| Crystal | Symmetry | Method | Theoretical density [g/cm3] | Signed distance to the hull of all other phases (positive above) [meV/atom] |
|---|---|---|---|---|
| KFeGeO4 | P321 | r2SCAN+U | 3.29 | 61 |